DFT results

We ran DFT-PBE on TiHf3O8 in I-42m and found that its lowest optical phonon frequency at Γ (imaginary shown as negative) is 52.33 cm^-1, its orientationally averaged electronic relative permittivity εr,∞ is 5.363, its mean long-wavelength refractive index is 2.316 and its birefringence (ne − no) is -0.147. We ran DFT-PBE on AlGa3N4 in Cm ((100) biaxial strain, ε = +3%) and found that its a-axis lattice constant is 11.72 angstrom, its cell parameter along the b axis is 3.291 angstrom, its lattice constant c is 5.698 angstrom, its mass per unit volume is 5.049 g/cm³, its mean distance to the closest neighbouring atom is 1.959 angstrom and its minimum first-shell coordination distance d_min of Al is 1.922 angstrom. When a free-standing 2D crystal of NbBiSe4 (+0.75% in-plane uniaxial strain perpendicular to the shortest lattice vector) is calculated with DFT (LDA), the resulting in-plane strain in the transverse direction is -0.212 %. When a sheet of SnSb2Te4 is calculated with DFT-PBEsol, the ionization potential (IP) is 4.85 eV.